Calculated properties

Within HSE06 on r2SCAN geometries, an In atom (bonded to 6 O; 3.94 Å from the defect) at interstitial H (charge +1; as a hydroxyl; nearest metals Zn at 2.4 Å, Zn at 2.5 Å, In at 2.6 Å, Zn at 2.6 Å and Zn at 3.0 Å) in amorphous In-Zn mixed oxide with a molar In-to-Zn ratio of 2:1 (remark: such values missed their lab check, which had only other elements; a learned potential made the glass) is found to have a ¹¹⁵In nuclear quadrupole coupling constant (C_Q) of -243 MHz.
Within HISS, O interstitial in an amorphous In-Zn mixed oxide (In:Zn = 1:5 by moles of metal) (site adopting a peroxide structure at charge 0, where one O sits 2.16 and 2.21 Å from two In and the other 1.97 and 2.00 Å from two Zn) (remark: a learned potential made the glass; not checked against measurements, and a related check on crystals missed; a single hole may be bound too weakly; one site in one model; includes a lasting rearrangement of the glass; a lower form of another sort isn't counted) is found to have a transition level ε(0/-) measured down from the CBM of 1.09 eV and a transition level ε(0/-) measured from the VBM of 1.77 eV.
A Zn atom (bonded to 4 O at 1.91 to 2.10 Å) in amorphous Ga-Zn mixed oxide with a molar Ga-to-Zn ratio of 1:2 (quenched, defect-free, sample ID 4) was studied in HSE06 on r2SCAN geometries (remark: such values missed their lab check; a learned potential made the glass), where its electric quadrupole interaction constant C_Q(⁶⁷Zn) equals 34.3 MHz.
Within binary-encounter-Bethe (BEB) theory on G0W0 levels//ωB97X-D3(BJ), gaseous InMe(NHMe) (name: methyl(methylamido)indium) (remark: not checked against measurements) is found to have a 8 eV total electron ionisation (EI) cross-section of 0.0941 Å², a 10 eV total electron ionisation (EI) cross-section of 0.734 Å², a 12 eV total electron ionisation (EI) cross-section of 1.57 Å², a 15 eV total electron ionisation (EI) cross-section of 3.08 Å², a 20 eV total electron ionisation (EI) cross-section of 6.07 Å² and a 30 eV total electron ionisation (EI) cross-section of 10.2 Å².
a shorted capacitor of polar (Pca21) HfO2 (001) between Mo(110) electrodes (8 cation planes thick, bcc Mo strained to fit the film, abrupt single-domain model, polarization counted from cubic fluorite, with 1/2 O removed and 1/2 N added for each outermost cation at its top interface) was studied in TASK on r2SCAN+rVV10 geometries (remark: not checked against measurements), where its Δ[(φn,top + φn,bottom)/2] between polarization states (up − down) equals -0.62 eV.
Within rev-vdW-DF2, atomic Cl adsorbed on Co/Si-terminated CoSi(100) precovered with 3.2 Me-amd per nm² (1.56 nm² cell, Me-amd: N,N'-dimethylacetamidinate) (remark: the layer rearranges into a lower form than its reference) is found to have a nearest-neighbour Cl_ads–Co_surf distance of 2.26 Å.
polar orthorhombic (Pca21) ZrO2 with Ca on 6.25% of the cation sites and Nb on 12.5% of the cation sites (σ = 0, single SQS configuration, Zr26Nb4Ca2O64) was studied in DFT-LDA (remark: not checked against measurements), where its lattice parameter a equals 5.205 Å, its cell length b equals 5.007 Å and its unit-cell edge c equals 5.044 Å.
interstitial B atom in a stack of amorphous HfO2 and amorphous SiO2 contacted on both sides by TiN(001) electrodes, with 1.7 additional O atoms per square nanometre (1.5 Å from the electrode's outer plane at interface 1 (with the amorphous HfO2), 8.6×10¹³ per cm²) was studied in GGA-PBEsol (remark: one site in one model; includes a wider rearrangement of the stack; not checked against measurements), where its formation energy at the electrode's Fermi level (against α-rhombohedral B) equals 0.80 eV.
a cerium(IV) oxide(110) slab (Fm-3m, cubic) (fluorite, relaxed 1×1 slab, thickness 15.4 Å, interlayer spacing at the cut 1.92 Å, mixed Ce–O termination on both faces) was studied in r²SCAN (remark: may depend on the slab's thickness; may be a surface state), where its ionization potential (IP) of the highest occupied state equals 5.07 eV.
The (S_{O} + Sn_{Hf}) complex in m-hafnium dioxide (q = -2, 3-fold coordinated O site, host O–Hf bond lengths 2.04–2.14 Å) was studied in r²SCAN (remark: such values missed their lab check), where its O 1s initial-state CLS (binding-energy scale, perfect-crystal reference) of one atom at a distance of 2.3 Å from the defect centre equals -0.44 eV, its O 1s initial-state CLS (binding-energy scale, perfect-crystal reference) of one atom at a distance of 2.4 Å from the defect centre equals -0.77 eV, its O 1s initial-state CLS (binding-energy scale, perfect-crystal reference) of one atom at a distance of 2.5 Å from the defect centre equals -0.91 eV, its O 1s initial-state CLS (binding-energy scale, perfect-crystal reference) of one atom at a distance of 2.7 Å from the defect centre equals -0.62 eV, its O 1s initial-state CLS (binding-energy scale, perfect-crystal reference) of one atom at a distance of 3.0 Å from the defect centre equals -0.49 eV and its initial-state ΔEB(O 1s), defective minus perfect crystal, for a single atom 3.5 Å from the defect centre (lower signed value of 2 site types there) equals -0.67 eV.
Fe-doped Σ3 (112)[1-10] symmetric tilt grain boundary of fcc Cu (one impurity atom per 0.63 nm²) was studied in r²SCAN (remark: not checked against measurements), where its solute energy at the most stable free-surface site on either side of the fracture, relative to substitutional solution in bulk Cu (negative = segregates) equals -0.04 eV.
Within PBEsol ΔSCF on r2SCAN+rVV10 geometries, a surface O atom (bonded to 3 Al, and to Si of the adsorbate; 2.6 Å below the adsorbate-free surface's top heavy atom) beside the adsorbed product of the step O-H* + SiH2(NEt2)2 → O-SiH2(NEt2)* + HNEt2 on chlorinated α-Al2O3(0001), with 5.1 terminal Cl and 5.1 bridging OH per nm² (surface concentration Γ = 0.73 nm⁻²) (remark: its lab check passed, but had no case like this; the product may have lower forms) is found to have an EB(O 1s) (adsorbate-free surface E_vac = 0, calibrated to one experimental line) of 538.76 eV and an O 1s chemical shift referenced to the substrate's own O 1s line of 0.72 eV.
planar-constrained hexagonal h-GaN with 8.33% of the cations replaced by Zn and 8.33% by Si (film constrained in plane to the (0001) net of the wurtzite phase, equibiaxial strain 0%, alloy modeled by one Ga40Zn4Si4N48 SQS) was studied in r2SCAN+rVV10, where its effective coordination number (ECN) of N equals 3.1 and its average first-shell bond length of N equals 1.841 Å.
F in a subsurface interstitial site below the Si-terminated (021) surface of C49-TiSi2 (axes a < c < b, the most weakly bound atom of an adsorbed layer of 4.9 F atoms/nm² (4 per cell), with the others left on the surface, most stable site up to 2.37 Å deep) was studied in r2SCAN+rVV10 on rescaled rev-vdW-DF2 geometries (remark: the same calculation in rev-vdW-DF2 missed its lab check on pure metals; the real surface would probably be partly covered by its own adatoms; metastable, as a structure with a displaced host atom lies over 1 eV lower), where its energy relative to the F adatom equals 3.95 eV.
Within r2SCAN+rVV10, the band of the Si-O stretch of OH bonded to Si (3 modes per cell) at the reacting site before the step O-H* + O-Hf(OH)3* → (O)2Hf(OH)2* + H2O (earlier: HfCl4 binds at O-H and loses Cl as HCl, then H2O replaces the grafted group's Cl with OH, releasing HCl (three times)) on amorphous SiO2 with a surface OH density of 4.1 nm⁻² (cell area 1.5 nm²) (remark: one small patch, and a learned potential made the glass) is found to have an average length of the bonds undergoing the stretching vibration of 1.607 Å, a Cartesian interatomic force constant along the bond of 30.0 eV/Å² and a portion of the band attributable to the stated motion of 75 %.
Within RPBE//rev-vdW-DF2, the CH2CCHC(CH2)OH adsorbate on a Ni/Si-terminated NiSi(010) slab (bulk axes b < a < c) (remark: the same calculation in rev-vdW-DF2 missed its lab check) is found to have an adsorption energy (negative values indicate binding) of -2.07 eV and an E_form (ref. CH4(g), H2O(g), H2(g)) of 6.24 eV.
a regular Ge-Ge bond near the interface of GeO2 on Ge(001) (model 2) (0.0 Å into the Ge from interface 1, total charge 0, reaction: Ge-Ge + H2O → Ge-OH + H-Ge) was studied in r2SCAN+rVV10 + transition-state theory with a kT/h prefactor (remark: one path at one site in one model; the bonds that change differ from those named; not checked against measurements), where its order of magnitude, log10(k/s⁻¹), of the forward rate with zero-point vibrational energy correction at 125 °C equals -7.2, its order of magnitude, log10(k/s⁻¹), of the forward rate with zero-point vibrational energy correction at 400 °C equals 1.3, its log10 kr (s⁻¹, ZPE-corrected, T = 125 °C) equals 1.0 and its log10 kr (s⁻¹, ZPE-corrected, T = 400 °C) equals 6.1.
P42/mnm SnO2 with [I_O] = 1.1×10²¹ cm⁻³ (2.08% of O sites) (periodic neutral doping, host r2SCAN lattice, single mirror plane at the site, without spin-orbit coupling) was studied in r²SCAN (remark: not checked against measurements; another form is close in energy, and other methods may prefer it), where its relative band velocity at EF (doped/undoped, with the dopant-array band-folding correction) equals 0.99, its retained spectral weight (unfolded band, Fermi surface) equals 91 %, its I band character at EF equals 2.6 % and its site-projected band weight at the Fermi surface (replaced atom, before doping) equals 1.0 %.
the surface reaction HfF2_ads → HfF_ads + F_ads on HfN(100), Hf/N termination was studied in RPBE//rev-vdW-DF2, where its activation energy (Ea) relative to the adsorbed reactant state equals 1.71 eV.
Within rev-vdW-DF2, AlH(N(CH3)2)2 adsorbed on Al-terminated NiAl(100) is found to have a nearest-neighbour distance from adsorbate Al to surface Al of 2.54 Å, a nearest-neighbour N_ads–Al_surf distance of 2.01 Å, a max. Al-N bond length (adsorbate) of 2.02 Å, a max. C-N bond length (adsorbate) of 1.49 Å and an Al–H bond length in the adsorbate of 1.61 Å.
Within PBE0-D3(BJ)//ωB97X-D3(BJ), gaseous Fe(C6H6)(C4H6) (name: (benzene)(butadiene)iron) (remark: not checked against measurements; the double hybrid and the other functionals disagree) is found to have a VIE of 6.19 eV and an adiabatic ionization energy of 5.70 eV.
Within rev-vdW-DF2, a single Mg adatom on θ-TaN(0001), with a full layer of NH in the places of the next N (remark: an idealized termination) is found to have a dTS(ad–N), shortest, lowest-barrier hop of 2.09 Å, a transition-state height above the clean surface's topmost atom, for the lowest-barrier hop of 0.50 Å, a Bader charge in the transition state (TS) of the easiest hop of 1.00 e and a magnitude of the adatom's Hirshfeld spin moment at the transition state of the lowest-barrier hop of 0.61 μ_B.
a shorted metal-ferroelectric-metal structure of Pca2_1 Hf0.5Zr0.5O2(001) with Ta-terminated TaN(111) as top and bottom electrodes (8 cation planes thick, ordered alloy, rock-salt TaN strained to fit the film, abrupt single-domain model, polarization counted from cubic fluorite, with 1/2 O removed and 1/2 F added for each outermost cation at its top interface, polarized toward the top interface, at the interface that the polarization points toward) was studied in r2SCAN+rVV10 (remark: not checked against measurements; an electrode reconstructed), where its maximum height of the film's O atoms above its outermost cation plane equals 0.45 Å.
Within optB88-vdW//rev-vdW-DF2, the reaction Ru(tmm)(CO)3* → Ru(tmm)(CO)2* + CO* on Ru(10-15) precovered with 11.8 H per nm² (1.69 nm² cell, tmm: trimethylenemethane) (remark: the same calculation in rev-vdW-DF2 missed its lab check on clean surfaces' barriers; a ligand is bound by another atom than usual; the top lies below the separated reactants or products) is found to have an activation energy (Ea) relative to the adsorbed reactant state of -0.01 eV.